Calculated properties

compound & symmetry & case & theory & remark & result \\
\hline
substitutional Au on the Si site near the interface in the HfO2/SiO2/Si0.75Ge0.25(001) stack, Si0.75Ge0.25 strained to Si & - & 3.0 Å deep in Si0.75Ge0.25, from interface 1 at its top (001) face bordering SiO2 & TASK & one site in one model & (0/-1) charge transition level above the VBM of Si0.75Ge0.25 0.12 eV \\
gas-phase protolysis MoH2(EtCp)2 + CH3OH → MoH(CH3O)(EtCp)2 + H2 & - & - & ωB97X-D3(BJ) & - & r_Mo–O (new bond in product 1) 2.03 Å; MBO(Mo–O) for the new bond in the first product 0.72; Hirshfeld charge of Mo in the first product 0.48 e; length of the hydrogen–hydrogen bond formed in the second reaction product 0.76 Å; Mayer BO (new H-H bond, product 2) 1.00 \\
the reactant complex of the gas-phase ligand exchange AlH(CH3)Cl + BH3 → AlH2Cl + BH2CH3 & - & singlet & ωB97M-V//ωB97X-D3(BJ) & not checked against measurements & enthalpy change from the free reactants at 298 K -158.6 kJ mol⁻¹ \\
acid dissociation equilibrium [Ce(C2H5NO2)(OH)(H2O)5]³⁺ ⇌ [CeO(C2H5NO2)(H2O)5]²⁺ + H⁺ in water & - & ligand, in any protonation state: glycinate & ωB97M-V/SMD//B3LYP-D4 with no outer waters and a literature proton hydration energy & this method missed its lab check; the method's mean absolute error on like measurements is 4.1 log units & pKa (25 °C) -2.5; standard reaction Gibbs energy at 25 °C -14.1 kJ mol⁻¹ \\
substitutional Sn on the Al site at the Σ3 (111)[1-10] symmetric tilt grain boundary of CsCl-type RhAl & - & replacing Al at the most compressed boundary site, coverage of one solute atom per 0.61 nm² & r²SCAN & not checked against measurements & solute segregation energy, referenced to a substitutional site in bulk RhAl (negative values favour segregation) -0.31 eV \\
elemental tin & I4_1/amd & β-Sn-type lattice sheared on (010) toward [001], with every other stress component relaxed & GGA-PBEsol & the same calculation in r2SCAN missed its lab check; so low a stress is rough, and there may be a later peak; the functionals may not fail in the same way; the crystal gives way abruptly & theoretical strength in shear τth (first local maximum of the Cauchy stress) 1.41 GPa \\
N2H4* → NH2NH* + H* on Rh(100) & - & - & harmonic transition-state theory on rev-vdW-DF2 & this method missed its lab check on barriers & base-10 logarithm of the forward reaction rate constant in s⁻¹ at 200 °C 6.8; base-10 logarithm of the forward reaction rate constant in s⁻¹ at 300 °C 7.9; base-10 logarithm of the forward reaction rate constant in s⁻¹ at 400 °C 8.7; log10 of the reverse rate constant in s⁻¹ at 300 °C, per site at unit coverages 3.5; base-10 logarithm of the reactive sticking coefficient at 300 °C 0.0 \\
α-cristobalite SiO2(101) with 4.9 single silanols per nm² & - & Si atom (in C4H11O2Si; bonded to H and 2 O, and to O of the surface) of the adsorbed product of the step O-Si(OEt)3* → O-SiH(OEt)2* + MeCH=O (earlier: Si(OEt)4 binds at O-H and loses OEt as EtOH), coverage 0.61 per nm² & r²SCAN ΔSCF on r²SCAN+rVV10 geometries & its lab check passed, but had no case like this; the product may have lower forms & Si 2p3/2 binding energy (referenced to the vacuum level of the adsorbate-free surface, calibrated to one measured line) 108.23 eV; Si 2p3/2 relative binding energy (substrate line set to zero) -0.42 eV; Si 2p3/2 XPS shift due to initial-state effects, measured from the substrate's own peak -0.41 eV; relaxation contribution to the Si 2p3/2 chemical shift with respect to the substrate peak -0.01 eV \\
wurtzite gallium mononitride & - & scandium–nitrogen complex (Sc_Ga–N_i), charge +2, spin 1/2, about Cs symmetry, nucleus: N with 1 N at 1.18 Å, 1 Ga at 2.04 Å and 1 Sc at 2.37 Å, part of the defect and with the most spin, mean of 2 alike & r²SCAN on HSE06 geometries & - & ¹⁴N nuclear quadrupole coupling constant 4.57 MHz; atomic spin population (Voronoi partitioning) 0.366 electrons \\
CH2OH adsorbed on Mo(110) precovered with 2.3 acac per nm² & - & 1.75 nm² cell, acac: acetylacetonate & RPBE//rev-vdW-DF2 & the same calculation in rev-vdW-DF2 missed its lab check on clean surfaces; the layer has a lower arrangement that the search missed; the clean surface's cell may differ in width & adsorption energy relative to that on the clean surface (positive = destabilized) 0.66 eV \\
Ge(100)-(2×1), with one OH and one H on each dimer, and every OH on the same side of the row & - & reaction O-H* + SiCl4 → O-SiCl3* + HCl (first ligand exchange), 1.28 nm² cell & transition-state theory on r²SCAN+rVV10 & this method missed its lab check on barriers & log10[k(300 °C)/s⁻¹], starting from the adsorbed state 10.0; log10[k(400 °C)/s⁻¹], starting from the adsorbed state 10.5 \\
AlN2Ti & I4_1/amd & cadmium interstitial defect (Cd_i), ordered alloy & RPBE on r²SCAN geometries & not checked against measurements; a lower, disordered structure isn't counted; it pushes an atom of Ti off its site & heat of solution of Cd from bulk cadmium 11.69 eV \\
wet-chemical scission of the organosilicate low-k model compound Si(CH3)2(OH)–OSiH3 at its Si–O bond by HF2⁻ plus NH4⁺ in aqueous medium & - & associative reaction path, 1 M etchant as a preformed complex, 3 added explicit waters & PBE0-D3(BJ)/SMD//B3LYP-D4 & this method missed its lab check & Gibbs free energy of the reactant complex relative to the separated reactants at 25 °C 17.6 kJ mol⁻¹; ΔG of TS1 for Si-F bond formation at 25 °C with respect to the separate reactants 75.2 kJ mol⁻¹; Gibbs free energy change for forming the intermediate adduct from the separated reactants at 25 °C 67.9 kJ mol⁻¹; Gibbs energy ΔG of the post-reactive complex relative to the reactants at infinite separation (25 °C) 20.1 kJ mol⁻¹ \\
amorphous SiOCN with 11% H (modelled as Si40O40N18C10H14) & - & reaction Si-O + HCl → Si-Cl + H-O of one molecule with one Si-O bond, lowest found in a search over such bonds & PBE0-D3(BJ) on r²SCAN+rVV10 geometries & the same calculation in r2SCAN+rVV10 missed its lab check on reaction energies; the glass is a bond-switching model & overall reaction energy from the free gas molecule and guest-free glass to the product (negative if downhill) -0.35 eV \\
bare Cu(100) & - & N atom (in H8NSi3; bonded to 3 Si, and to Cu of the surface) of reacted trisilylamine (split into H8NSi3 (on Cu) and H (on Cu)), coverage 0.99 per nm² & r²SCAN+rVV10 & other products may be lower & shortest N–Si bond length 1.74 Å; N-Si bond length (max) 1.84 Å; N–Cu bond length to the surface 2.24 Å; height relative to the topmost heavy atom of the surface before adsorption 2.3 Å \\
Ru(PhEt)(chd) adsorbed on Ru(10-15) precovered with 11.8 H per nm² & - & 1.69 nm² cell, PhEt: ethylbenzene, chd: 1,3-cyclohexadiene & rev-vdW-DF2 & an adsorbate's ring lies on the surface, and has nearly left its metal & nearest-neighbour distance from adsorbate Ru to surface Ru 2.55 Å; shortest C–Ru bond length between adsorbate and surface 2.15 Å; longest C-C bond length in the adsorbate 1.53 Å; largest Ru-C bond length inside the adsorbate 2.53 Å; Ru–H bond length in the adsorbate 1.95 Å \\
an O vacancy near the interface of amorphous Al2O3 on β-Ga2O3(-201) & - & 6.0 Å into the β-Ga2O3 from interface 1, at a site bonded to 4 Ga & TASK & one site in one model; the same calculation in HSE06 missed its lab check & effective U for charge state +1 -0.61 eV \\
amorphous In-Ga-Zn oxide (In:Ga:Zn = 2:1:2) & - & In atom (bonded to 5 O at 2.04 to 2.22 Å), defect-free, quenched sample 5 & LAK on r²SCAN geometries & such values missed their lab check, which had only other elements; a learned potential made the glass & ¹¹⁵In nuclear quadrupole coupling constant (C_Q) 110 MHz \\
an As dangling bond (backed by one As, one Ga and one In) with added Br near the interface of Al2O3 on As-terminated In0.5Ga0.5As(001) & - & 0.9 Å into the In0.5Ga0.5As from interface 1, the upper As-terminated (001) face of In0.5Ga0.5As against Al2O3 & HISS & one site in one model; the site was built around H, so may be tight; a lower structure may be missing; the passivant also bonds to other atoms; not checked against measurements & passivation reaction energy relative to Br2 molecules, with the Fermi level at In0.5Ga0.5As midgap (negative if exothermic) -0.95 eV; energy of passivation by HBr with release of 1/2 H2 (exothermic if negative), Fermi level at mid-gap of In0.5Ga0.5As -0.39 eV \\
(10-16)[1-210] symmetric tilt grain boundary in hcp Hf & - & - & RPBE & not checked against measurements & work of separation of the interface 2.64 J m⁻² \\
amorphous In-Ga-Zn oxide (In:Ga:Zn = 3:1:2) & - & O atom (bonded to 3 In, 1 Ga and 1 Zn; to 2 In, 1 Ga and 1 Zn without the defect; 2.77 Å from the defect) at an O vacancy with one H 4.4 Å away (charge -1; as H on metal; the missing O was bonded to 3 In; the metals nearest to the vacant site are In at 1.5 Å, In at 2.2 Å, Ga at 2.5 Å, In at 2.7 Å and In at 3.5 Å) & r²SCAN & such values missed their lab check; a learned potential made the glass; it may ionize in a larger cell; metals trap two of the electrons, and in HSE06 such forms are almost never as stable as charge +1; includes a lasting rearrangement of the glass & nuclear quadrupole coupling constant C_Q of ¹⁷O -3.15 MHz; EFG tensor asymmetry 0.60 \\
gaseous GeMe3(NSi2H6) & - & name: (disilylamino)trimethylgermane & G0W0@ωB97X-D3(BJ)//ωB97X-D3(BJ) & - & BE of occupied level 13 (levels counted from the highest, degeneracies grouped) 17.6 eV; BE of occupied level 14 (levels counted from the highest, degeneracies grouped) 18.2 eV \\
amorphous ternary oxide containing indium and zinc in a mole ratio of 1 to 3 & - & O atom (bonded to 1 In and 3 Zn; 3.10 Å from the defect) at interstitial H (charge +1; as a hydroxyl; nearest metals Zn at 2.3 Å, Zn at 2.4 Å, Zn at 2.5 Å, Zn at 2.8 Å and In at 3.3 Å) & r²SCAN & not checked against measurements; a learned potential made the glass; includes a lasting rearrangement of the glass; without the cell's charged background, about 0.2 eV higher per unit of positive charge; with the core hole its sign may differ & initial-state O 1s core-level binding energy shift relative to the O average in the defect-free film 0.15 eV; initial-state O 1s core-level shift (CLS) from the same atom's binding energy in the pristine structure 0.17 eV \\
a-HfO2 surface, OH coverage 6.7 nm⁻² & - & reaction O-H* + Ta(NtBu)(NEt2)3 → O-Ta(NtBu)(NEt2)2* + HNEt2 (first ligand exchange), cell cross-section 1.19 nm² parallel to the surface & HSE06-D3(BJ)//r²SCAN+rVV10 & r2SCAN+rVV10 missed its lab check on barriers; a barrierless path may exist; crowded by its periodic images; one patch of a glass that a learned potential made & Ea from the adsorbed state 0.06 eV; ETS − E(separated reactants) -1.83 eV \\
bare cubic TaN(100), distorted & - & C atom (bonded to 3 H and N; one of 3 alike) of intact adsorbed NMe3, coverage 0.65 per nm² & RPBE ΔSCF on r²SCAN+rVV10 geometries & not checked against measurements; the thin slab distorts; the surface is metastable, as it has a lower form; the slab is probably too thin, so it may be 0.4 eV off; the hole is probably overscreened in this small cell & core-level C 1s binding-energy shift (relative to C bonded to 3 H and N in gaseous NMe3, after adding the adsorbate-free surface's work function) -1.30 eV \\
gas-phase dissociative electron attachment e⁻ + S(OEt)2 → S(OEt) + OEt⁻ & - & - & PBE0-D3(BJ)//ωB97X-D3(BJ) & not checked against measurements & thermochemical threshold at 0 K 1.07 eV \\
the reactant complex of the gas-phase ligand exchange TiH2I2 + AlH3 → TiH3I + AlH2I & - & singlet & ωB97X-D3(BJ) & - & r_Ti–I (bond cleaved in the reaction) 2.53 Å; Ti–I Mayer BO (bond cleaved in the reaction) 1.23; r_Al–H (bond cleaved in the reaction) 1.70 Å; Al–H Mayer BO (bond cleaved in the reaction) 0.57; Ti–H separation for the bond created by the reaction 1.88 Å; Mayer bond order of the Ti–H bond formed in the reaction 0.41 \\
molybdenum hemicarbide & Pbcn & vacancy-assisted niobium migration, replacing molybdenum, paired with a molybdenum vacancy, with a < c < b & r²SCAN & - & net atomic charge of Nb from Bader analysis, lowest-energy state 1.30 e; m_Nb, lowest-energy state 0 μB; defect relaxation volume in the ground state -2.1 Å^3; minimum Nb-C distance in the ground state 2.14 Å \\
4H-carborundum & - & boron–gallium complex (BC–GaSi), 4H polytype, 0 charge state, at the C site with 4 Si neighbors at 1.89 Å and the Si site with 4 C neighbors at 1.89–1.90 Å & r²SCAN & - & Bader atomic charge at a single C site (distance to defect centre: 5.5 Å) -2.74 e \\
cobalt metal & Fm-3m & silver as a solute on the (111) face, unreconstructed stepped (332) surface, 11.3 Å wide terraces, close-packed B steps with triangular microfacets, one first-layer Co at the step bottom replaced by Ag every 7.3 Å along the step & RPBE on rescaled PBEsol geometries & - & local magnetic moment on Ag 0.0 μB \\
bromellite (beryllium monoxide) & - & migration of the In_Be–V_Be pair, path: the lowest for long-range travel within one plane, charge -1 & r²SCAN & a rival form or path lies close; not checked against measurements & migration volume (positive if pressure raises the barrier) 2.9 Å^3; strain derivative of the migration barrier for biaxial strain in the (001) plane (tensile positive) -105 meV/%; lowest (signed) strain coefficient of the migration energy among orientations, under uniaxial tension along [100] -86 meV/%; highest change in migration barrier per unit tensile strain over all orientations, uniaxial stress along [100] -5 meV/% \\
amorphous ternary oxide containing gallium and zinc in a mole ratio of 2 to 1 & - & O atom (bonded to 3 Ga; 3.06 Å from the defect) at interstitial H (charge -1; as a hydroxyl; nearest metals Ga at 2.5 Å, Zn at 2.5 Å, Zn at 2.5 Å, Zn at 2.6 Å and Ga at 2.7 Å) & r²SCAN & such values missed their lab check; a learned potential made the glass; metals trap two of the electrons; includes a lasting rearrangement of the glass & nuclear quadrupole coupling constant C_Q of ¹⁷O 5.43 MHz; EFG tensor asymmetry 0.62 \\